Computed values

crystal  case  theory  remark  result
reaction Ru(dmpd)* → Ru* + dmpd* on Ru(10-15)  dmpd: 2,4-dimethylpentadienyl  harmonic transition-state theory on RPBE//rev-vdW-DF2  an earlier saddle may be higher  log10 of the forward rate constant in s⁻¹ (200 °C) 8.5; log10 of the forward rate constant in s⁻¹ (300 °C) 9.2; log10 of the forward rate constant in s⁻¹ (400 °C) 9.7; log10 of the backward rate constant in s⁻¹ (300 °C, per site at unit coverages) 7.1
reaction Rh(Cp)* → Rh* + (Cp)* on Rh(211)  -  harmonic transition-state theory on RPBE//rev-vdW-DF2  -  log10 of the forward rate constant in s⁻¹ (200 °C) 6.6; log10 of the forward rate constant in s⁻¹ (300 °C) 7.6; log10 of the forward rate constant in s⁻¹ (400 °C) 8.4; log10 of the backward rate constant in s⁻¹ (300 °C, per site at unit coverages) 8.9
cleavage of SiH2CH3* into CH3* and SiH2* on MnP-type RhSi(011) terminated by Si (axis convention b < a < c)  -  harmonic transition-state theory on rev-vdW-DF2  this method missed its lab check on barriers  log10 of the forward rate constant in s⁻¹ (200 °C) 4.5; log10 of the forward rate constant in s⁻¹ (300 °C) 6.0; log10 of the forward rate constant in s⁻¹ (400 °C) 7.0; log10 of the backward rate constant in s⁻¹ (300 °C, per site at unit coverages) 4.5
formation of MoO2(HBr)(NH2)* from MoO2(NH3)Br* on the Mo/N-terminated (001) surface of β-Mo2N  -  harmonic transition-state theory on r2SCAN+rVV10//rev-vdW-DF2  the same calculation in rev-vdW-DF2 missed its lab check on barriers; only an estimate, as no saddle converged  log10 of the forward rate constant in s⁻¹ (200 °C) -28.8; log10 of the forward rate constant in s⁻¹ (300 °C) -21.3; log10 of the forward rate constant in s⁻¹ (400 °C) -16.0; log10 of the backward rate constant in s⁻¹ (300 °C) -8.9
reaction AlI* → Al* + I* on Al/Ni-terminated NiAl(110) precovered with 3.2 I per nm²  0.94 nm² cell  harmonic transition-state theory on optB88-vdW//rev-vdW-DF2  the same calculation in rev-vdW-DF2 missed its lab check on clean surfaces' barriers; the barrier may be too high, as the path starts above the reactants' lowest state; an earlier saddle may be higher  log10 of the forward rate constant in s⁻¹ (200 °C) -0.5; log10 of the forward rate constant in s⁻¹ (300 °C) 1.9; log10 of the forward rate constant in s⁻¹ (400 °C) 3.6; log10 of the backward rate constant in s⁻¹ (300 °C, per site at unit coverages) 7.0
the reaction AlH2(N(CH3)3)* → AlH2* + N(CH3)3* on Cu(111)  -  harmonic transition-state theory on r2SCAN+rVV10//rev-vdW-DF2  the same calculation in rev-vdW-DF2 missed its lab check on barriers  log10 of the forward rate constant in s⁻¹ (200 °C) 5.1; log10 of the forward rate constant in s⁻¹ (300 °C) 6.6; log10 of the forward rate constant in s⁻¹ (400 °C) 7.6; log10 of the backward rate constant in s⁻¹ (300 °C, per site at unit coverages) 9.0
surface reaction AlH(CH3)2Br* + TiBr3* ⟶ Ti(CH3)Br3* + AlH(CH3)Br* on the Al-terminated Al3Ti(110) slab  -  harmonic transition-state theory on r2SCAN+rVV10//rev-vdW-DF2  the same calculation in rev-vdW-DF2 missed its lab check on barriers; may include the slab's own magnetism; the program warned about an electronic state  log10 of the forward rate constant in s⁻¹ (200 °C, per site at unit coverages) 6.8; log10 of the forward rate constant in s⁻¹ (300 °C, per site at unit coverages) 7.7; log10 of the forward rate constant in s⁻¹ (400 °C, per site at unit coverages) 8.3; log10 of the backward rate constant in s⁻¹ (300 °C, per site at unit coverages) 6.5
reaction Ti(CH3CH(CH3)O)2* → Ti(CH3CH(CH3)O)(CH3C(CH3)O)* + H* on N/Ti-terminated TiN(100)  -  harmonic transition-state theory on rev-vdW-DF2  this method missed its lab check on barriers; the barrier may be too low, as DFT didn't follow the whole path  log10 of the forward rate constant in s⁻¹ (200 °C) 2.2; log10 of the forward rate constant in s⁻¹ (300 °C) 4.1; log10 of the forward rate constant in s⁻¹ (400 °C) 5.4